Computed values

CaLa2Zn3 [P4/mmm], Li dopant on a Zn site (Li(Zn)) (next to 4 Ca and 4 La), site fraction 1/12 / DFT (PBEsol) / average DOS within approximately ±0.4 eV of the Fermi level 0.834 states/eV per atom